Calculations on adsorbed cyclo-C(CHCH₃)CHCHCHCH on the (111) surface of nickel with r2SCAN+rVV10//rev-vdW-DF2 (remark: the same calculation in rev-vdW-DF2 missed its lab check) yield an E_ads (negative if bound) of -3.00 eV and a formation energy relative to CH₄(g) and H₂(g) of 6.34 eV.
Calculations on SiHMe3 adsorbed on bare α-quartz SiO2(0001), closed by siloxane bridges (associative (non-dissociative) adsorption at 0.70 nm⁻²) with r2SCAN+rVV10 (remark: not checked against measurements) yield an adsorption energy E_ads (negative = exothermic) of -0.29 eV.
Calculations on HF adsorbed on a β-Si₃N₄(0001) surface terminated with 6.0 OH nm⁻² and 6.0 NH nm⁻² (associative (non-dissociative) adsorption at 0.67 nm⁻²) with HSE06-D3//r2SCAN+rVV10 (remark: not checked against measurements; the surface is metastable, as it has a lower form) yield an adsorption energy E_ads (negative = exothermic) of -0.52 eV.
With r2SCAN+rVV10, we obtain for thiophene adsorbed on bare RuAl(110) (coverage 1.00 per nm², intact) (remark: this method missed its lab check; at best metastable, as a reacted form is lower in r2SCAN+rVV10) an adsorption energy E_ads (negative = exothermic) of -2.21 eV.
With RPBE-D3//r2SCAN+rVV10, we obtain for BuPO3H2 adsorbed on Si(100)-(2×1), with one H on each dimer atom (associative (non-dissociative) adsorption at 0.42 nm⁻²) (remark: not checked against measurements) an adsorption energy E_ads (negative = exothermic) of -0.59 eV.
With rev-vdW-DF2//r2SCAN+rVV10, we obtain for trimethyl(pyrrolidino)silane adsorbed on diamond(100)-(2×1), with one H on each dimer atom (coverage 0.99 per nm², intact) (remark: not checked against measurements) an adsorption energy E_ads (negative = exothermic) of -0.55 eV.
Calculations on hydroxylated monoclinic HfO₂(-111) with 2.3 terminal OH, 2.3 bridging OH and 2.3 H₂O per nm², with TiCl₄ adsorbed (associative (non-dissociative) adsorption at 0.76 nm⁻²) with HSE06-D3//r2SCAN+rVV10 (remark: not checked against measurements; partly dissociated, with a bond stretched by over 18%; a bond of the surface opens) yield an adsorption energy E_ads (negative = exothermic) of -2.61 eV.
Calculations on atomic H adsorbed on hydroxylated bixbyite Y2O3(111), with 3.1 bridging OH per nm² (coverage 0.52 per nm²) with r2SCAN+rVV10 (remark: not checked against measurements) yield an adsorption energy E_ads (negative = exothermic) of -1.52 eV and a binding energy relative to ½ H₂ (negative = more stable than ½ H₂) of 0.82 eV.
With ωB97M-V//r2SCAN+rVV10, we obtain for Mo(CO)₆ adsorbed on the clean anatase TiO₂(101) surface (associative (non-dissociative) adsorption at 0.86 nm⁻²) (remark: not checked against measurements) an adsorption energy E_ads (negative = exothermic) of -0.91 eV.
With rev-vdW-DF2//r2SCAN+rVV10, we obtain for MoOCl₄ adsorbed on the clean α-Al₂O₃(0001) surface (associative (non-dissociative) adsorption at 0.73 nm⁻²) (remark: not checked against measurements; partly dissociated, with a bond stretched by over 18%; a bond of the surface opens) an adsorption energy E_ads (negative = exothermic) of -2.64 eV.
With optB88-vdW//rev-vdW-DF2, we obtain for Al(N(CH3)2)2(acac) adsorbed on Al/Ir-terminated IrAl(110) (acac: acetylacetonate) (remark: the same calculation in rev-vdW-DF2 missed its lab check) an E_ads (negative if bound) of -2.64 eV and a formation energy E_f with respect to solid aluminum and gaseous CH₄, H₂O, NH₃ and H₂ of 3.69 eV.
With rev-vdW-DF2, we obtain for 3-hexyne adsorbed on Co(0001), with a full layer of H in fcc hollows (associative (non-dissociative) adsorption at 1.19 nm⁻²) (remark: not checked against measurements; at best metastable, as a reacted form is lower in r2SCAN+rVV10) an adsorption energy E_ads (negative = exothermic) of -0.78 eV.
With rev-vdW-DF2, we obtain for CH₂CHCCH/RhAl(110) with mixed Al/Rh termination (remark: this method missed its lab check) an E_ads (negative if bound) of -2.37 eV and a formation energy relative to CH₄(g) and H₂(g) of 4.53 eV.
Calculations on SiH3Cl adsorbed on Si-terminated NiSi2(111) with rev-vdW-DF2 (remark: this method missed its lab check) yield an E_ads (negative if bound) of -0.29 eV and a reaction energy to form it from the gases SiH₄, HCl and H₂ of -1.05 eV.
With optB88-vdW//rev-vdW-DF2, we obtain for atomic chlorine adsorbed on the Si-terminated (111) surface of CoSi₂ with 10.8 preadsorbed oxygen atoms per nm² (slab cell with a surface area of 1.12 nm²) (remark: the same calculation in rev-vdW-DF2 missed its lab check on clean surfaces; the surface itself rearranges; the layer rearranges into a lower form than its reference; the layer has a lower arrangement that the search missed; may include a further rebuilding of the surface) an E_ads (negative if bound) of -3.86 eV and an adsorption energy penalty vs. the clean surface (positive = weaker binding) of -0.70 eV.
Calculations on AlCl₂F/CoAl(110) with mixed Al/Co termination with RPBE//rev-vdW-DF2 (remark: the same calculation in rev-vdW-DF2 missed its lab check; some starts fell apart, so it may be short-lived) yield an E_ads (negative if bound) of -1.12 eV and a formation energy relative to Al(s), HCl(g), HF(g) and H₂(g) of -4.23 eV.
With HSE06-D3//r2SCAN+rVV10, we obtain for atomic Cl on the AlN(0001) surface with its top Al atoms 75% NH₂-capped and 25% NH₃-capped (coverage of 1.00 nm⁻²) (remark: not checked against measurements; the slab has an unscreened polarization field) an adsorption energy E_ads (negative = exothermic) of -1.19 eV and a binding energy relative to ½ Cl₂ (negative = more stable than ½ Cl₂) of 0.13 eV.
With RPBE-D3//r2SCAN+rVV10, we obtain for H2Se adsorbed on a free monolayer of MoS2 (coverage 0.72 per nm², intact) (remark: not checked against measurements) an adsorption energy E_ads (negative = exothermic) of -0.22 eV.
Calculations on MeCHO adsorbed on TiN(111), with a full layer of NH in the places of the next N (associative (non-dissociative) adsorption at 1.08 nm⁻²) with rev-vdW-DF2 (remark: not checked against measurements; an idealized termination) yield an adsorption energy E_ads (negative = exothermic) of -0.28 eV.
With RPBE//rev-vdW-DF2, we obtain for adsorbed CH₃ on Mo(321) (remark: the same calculation in rev-vdW-DF2 missed its lab check) an E_ads (negative if bound) of -2.34 eV and a formation energy relative to CH₄(g) and H₂(g) of 0.03 eV.
Calculations on NiCp2 adsorbed on bare W(110) (associative (non-dissociative) adsorption at 0.88 nm⁻²) with rev-vdW-DF2 (remark: the same calculation in r2SCAN+rVV10 missed its lab check; partly dissociated, with a bond stretched by over 18%) yield an adsorption energy E_ads (negative = exothermic) of -5.15 eV.
With r2SCAN+rVV10//rev-vdW-DF2, we obtain for CH4 adsorbed on Si-terminated TiSi(210) (axes b < c < a) (remark: the same calculation in rev-vdW-DF2 missed its lab check) an E_ads (negative if bound) of -0.29 eV.
With r2SCAN+rVV10, we obtain for Ta(NtBu)(NEt2)3 adsorbed on bare Ru(0001) (associative (non-dissociative) adsorption at 0.63 nm⁻²) (remark: this method missed its lab check) an adsorption energy E_ads (negative = exothermic) of -3.57 eV.
With ωB97M-V//r2SCAN+rVV10, we obtain for Ti(NMe2)4 adsorbed on 4H-SiC(0001), with one H on each top Si atom (associative (non-dissociative) adsorption at 1.02 nm⁻²) (remark: not checked against measurements) an adsorption energy E_ads (negative = exothermic) of -0.68 eV.
With ωB97M-V//r2SCAN+rVV10, we obtain for atomic O on the bare rutile SnO₂(110) surface (coverage of 0.78 nm⁻²) (remark: not checked against measurements; depends on the slab's thickness) an adsorption energy E_ads (negative = exothermic) of -2.12 eV and a binding energy relative to ½ O₂ (negative = more stable than ½ O₂) of 0.55 eV.
With RPBE//rev-vdW-DF2, we obtain for chd adsorbed on Rh(111) precovered with 1.9 acac per nm² (1.57 nm² cell, acac: acetylacetonate, chd: 1,3-cyclohexadiene) (remark: the same calculation in rev-vdW-DF2 missed its lab check on clean surfaces) an E_ads (negative if bound) of 0.21 eV.
With RPBE//rev-vdW-DF2, we obtain for SiH₂I₂ adsorbed on the O-precovered (12.1 nm⁻²), Si-terminated (112) surface of tetragonal MoSi₂ (slab cell with a surface area of 1.24 nm²) (remark: the same calculation in rev-vdW-DF2 missed its lab check on clean surfaces; the surface itself rearranges; the layer has a lower arrangement that the search missed; may include a further rebuilding of the surface) an E_ads (negative if bound) of 0.22 eV.
Calculations on SiF2I2 adsorbed on Ni-terminated δ-Ni2Si(100) (axes b < a < c) with optB88-vdW//rev-vdW-DF2 (remark: the same calculation in rev-vdW-DF2 missed its lab check) yield an E_ads (negative if bound) of -1.47 eV and a formation energy (gas-phase reference states: HF, SiH₄, HI, H₂) of -5.37 eV.
With RPA@PBEsol//r2SCAN+rVV10, we obtain for HNMe2 adsorbed on bare monoclinic ZrO2(-111) (associative (non-dissociative) adsorption at 0.75 nm⁻²) (remark: not checked against measurements) an adsorption energy E_ads (negative = exothermic) of -1.46 eV.
With optB88-vdW//rev-vdW-DF2, we obtain for Ir(EtCp)(chd) adsorbed on Ir(111) precovered with 5.6 NH per nm² (1.61 nm² cell, chd: 1,3-cyclohexadiene) (remark: the same calculation in rev-vdW-DF2 missed its lab check on clean surfaces; the layer has a lower arrangement that the search missed; the search may have missed a lower arrangement of the layer) an E_ads (negative if bound) of -1.27 eV.
Calculations on HCl on the (0001) face of hydroxylated hexagonal La₂O₃ with 10.0 OH/nm² (associative (non-dissociative) adsorption at 0.83 nm⁻²) with HSE06-D3//r2SCAN+rVV10 (remark: not checked against measurements; one of several forms of this termination; the surface is metastable, as it has a lower form; at best metastable, as a reacted form is lower in r2SCAN+rVV10) yield an adsorption energy E_ads (negative = exothermic) of -0.22 eV.
With r2SCAN+rVV10, we obtain for SiH(NMe2)3 adsorbed on bare β-Ga2O3(010) (associative (non-dissociative) adsorption at 0.73 nm⁻²) (remark: not checked against measurements; the surface is metastable, as it has a lower form; at best metastable, as a reacted form is lower in r2SCAN+rVV10) an adsorption energy E_ads (negative = exothermic) of -3.38 eV.